Fe2CoIr3 (Cmmm) was studied in r2SCAN, where its volume equals 13.2 A^3/atom.